First-principles data

Al2AsSb [P3m1]
functional: PET-OMAD-S (machine-learned potential)
incompressibility: 57 GPa

CdCu2SiTe2S2 [Fmm2]
functional: PBEsol
incompressibility: 66 GPa

intermetallic MgZrRuRh [F-43m]
functional: PBEsol
incompressibility: 167 GPa

AgSO4 [I-4]
functional: MACE-MPA-0 (machine-learned potential)
remark: doubtful: it relaxed to a cell whose proportions differ from the given one's by over 8%
incompressibility: 16 GPa

ZrAuCd2 [P4/mmm]
functional: HSE06
incompressibility: 100 GPa

titanium indium nitride (TiIn3N4) [Pm]
functional: PBEsol
incompressibility: 132 GPa

zirconium niobium vanadium germanide (Zr3NbV4Ge4) [I4mm]
functional: PBEsol
incompressibility: 170 GPa

SnCs2Cl3Br [I4mm]
functional: SevenNet-0 (machine-learned potential)
incompressibility: 13 GPa